Calculations on Sb-substituted 2H-WS2 (P63/mmc, 2.08% of S replaced, N_Sb = 7.7×10²⁰ cm⁻³) (layered bulk, periodic dopants (q = 0), undoped r2SCAN+rVV10 cell, w/o SOC) with r²SCAN on r²SCAN+rVV10 geometries (remark: not checked against measurements) yield a number of valence-band holes per acceptor of 1.
Calculations on Tl-doped Si3Ge (P-4m2, 1.04% of Si sites substituted, 3.8×10²⁰ cm⁻³) (ordered alloy host, neutral periodic dopants, site surrounded by 2 Si and 2 Ge, undoped r2SCAN lattice kept, Wyckoff site symmetry mm2, no SOC) with TASK on r²SCAN geometries (remark: not checked against measurements; another form is close in energy, and other methods may prefer it; one dopant per cell can't show mixed charge states) yield a number of valence-band holes per acceptor of 1.
Calculations on Ge-substituted GaP (F-43m, 3.12% Ge occupancy on the P site, 7.7×10²⁰ cm⁻³) (periodic charge-neutral doping, pristine r2SCAN lattice constants, SOC not included) with HSE06 on r²SCAN geometries (remark: not checked against measurements) yield a number of valence-band holes per acceptor of 1 and a calculated E_g (undoped host) of 2.262 eV.
Calculations on the F-43m phase of GaAs with Sn-for-As substitution at 6.25% of the As positions (doping level 1.4×10²¹ cm⁻³) (periodic charge-neutral doping, pristine r2SCAN lattice constants, SOC not included) with LAK on r²SCAN geometries (remark: not checked against measurements) yield a number of valence-band holes per acceptor of 1.